With HSE06, we obtain for a N dopant on an O site (site 3 of 5) in ordered Mg0.125Zn0.875O (Amm2) (doped with 4.17% nitrogen) a theoretical max. energy gap near E_F of 1.201 eV, a theoretical gap between the highest occupied and lowest unoccupied levels of 1.069 eV, a M_tot per cell of 1 μB and a largest single-site spin moment (m_max) of 0.455 μB. Calculations on a (10-10) slab of hexagonal Laves phase Os2Sc (t_film = 8.9 Å) with PBEsol yield an E_vac − E_F of 3.77 eV. With LDA, we obtain for NiAs-type CrSb (P63/mmc) (remark: doubtful: a reported test of magnetic order or of stability may not show what is said of it) a spin polarization near the Fermi level of 28.90 %. Calculations on a (10-10) slab of NbC (P63/mmc) (t_film = 8.0 Å) with PBEsol yield a surface energy σ of 2.86 J/m2. Experimentally, NbC (Fm-3m) has a mean surface energy of 2.35 J/m².